Calculations on HfSi3C4 in P3m1 with PBEsol yield an electron band mass of 0.42 m0.
Calculations on LaZn2 in Imma (at 4 GPa) with PBE yield an average DOS within approximately ±0.2 eV of the Fermi level of 0.651 states/eV per atom.